When O_C in 4H-SiC (4H, hexagonal carbon site, +2 charge state, defect density 1e20 cm⁻³, electron-phonon scattering neglected, isotropic average) is calculated with r²SCAN + T-matrix and Boltzmann transport (remark: this method missed its lab check on dopants that give free carriers; the defect's scattering is probably a little low), the lattice thermal conductivity κ_L at 200 K is 426 W/mK, the lattice thermal conductivity κ_L at 400 K is 171 W/mK and the lattice thermal conductivity κ_L at 600 K is 112 W/mK.